Calculated properties

PBE0 predicts that Zn$_{5}$MgGeO$_{8}$ (#71) (remark: doubtful: it includes the strain energy of another functional's geometry) has a ΔH$_{mix}$ relative to Mg$_{6}$GeO$_{8}$ (Fm-3m) and Zn$_{6}$GeO$_{8}$ (Fm-3m) of -0.785 meV per atom.